First-principles data

| formula | case | functional | electron affinity [eV] |
|---|---|---|---|
| Sr2SbBr | (001) surface slab, ≈10-Å-thick layer, film plane {100} in the underlying cubic frame, outermost Sb exchanged for Bi | GGA-PBEsol | 3.0 |